With DFT-PBEsol, we obtain for the yttrium ruthenium phosphide Y2RuP (Amm2, #38) a density of 6.360 g/cm³, a mean distance to the nearest neighbour of 2.666 Å, a lattice constant a of 3.931 Å, a lattice constant b of 3.962 Å, a lattice constant c of 10.39 Å and a mean distance from the Y site to its 7 nearest neighbours of 2.918 Å. Calculations on the beryllium mercury lead arsenide BeHgPb2As4 (I-42m, #121) with DFT-r2SCAN yield a density of 7.239 g/cm³, a mean distance to the nearest neighbour of 2.432 Å, a lattice constant a of 6.029 Å, a lattice constant c of 11.66 Å and a mean distance from the Pb site to its 4 nearest neighbours of 2.726 Å.